{"compound": "Pr4Mg3Ru2 intermetallic", "space_group": "P2/m, #10", "method": "DFT-r2SCAN", "remark": "4f moments left out; the magnetic order is undecided", "magnetization M [μB/atom]": 0.05}
{"compound": "PrCu2Ge2", "space_group": "I4/mmm", "method": "DFT-r2SCAN", "remark": "4f moments left out", "magnetization M [μB/atom]": 0.00}
{"compound": "yttrium niobium carbide Y2NbC2", "space_group": "C2/c, #15", "method": "DFT-r2SCAN", "magnetization M [μB/atom]": 0.00}
{"compound": "potassium dysprosium oxide KDyO2", "space_group": "R-3m, #166", "method": "DFT-r2SCAN", "remark": "4f moments left out", "magnetization M [μB/atom]": 0.00}
{"compound": "zirconium indium silicide Zr15InSi16", "space_group": "Cm, #8", "method": "DFT-r2SCAN", "magnetization M [μB/atom]": 0.00}
{"compound": "FeB-type HfSi", "space_group": "Pnma", "method": "DFT-r2SCAN", "magnetization M [μB/atom]": 0.00}
{"compound": "Sc5S3", "space_group": "Pnma", "method": "DFT-r2SCAN", "magnetization M [μB/atom]": 0.00}
{"compound": "barium strontium vanadium oxide Ba8Sr23VO32", "space_group": "P4/mmm, #123", "method": "DFT-r2SCAN", "remark": "the magnetic order is undecided", "magnetization M [μB/atom]": 0.05}
{"compound": "hafnium gallium carbide Hf5Ga2C3", "space_group": "R-3m, #166", "method": "DFT-r2SCAN", "magnetization M [μB/atom]": 0.00}
{"compound": "scheelite-type yttrium orthovanadate", "method": "DFT-r2SCAN", "magnetization M [μB/atom]": 0.00}
{"compound": "thallium telluride TlTe2", "space_group": "Cmcm, #63", "method": "r²SCAN+rVV10", "magnetization M [μB/atom]": 0.00}
{"compound": "Cs2HfS3", "space_group": "Cmcm", "method": "DFT-r2SCAN", "magnetization M [μB/atom]": 0.00}
{"compound": "Cd4Se3S", "space_group": "Pmn21, #31", "method": "r²SCAN+rVV10", "magnetization M [μB/atom]": 0.00}
{"compound": "potassium silver arsenide K2AgAs", "space_group": "Cmcm, #63", "method": "DFT-HSE06", "magnetization M [μB/atom]": 0.00}
{"compound": "yttrium indium telluride Y3InTe6", "space_group": "Pnnm, #58", "method": "DFT-r2SCAN", "magnetization M [μB/atom]": 0.00}
{"compound": "magnesium mercury zinc sulfide Mg2HgZnS4", "space_group": "I-42m, #121", "method": "r²SCAN+rVV10", "magnetization M [μB/atom]": 0.00}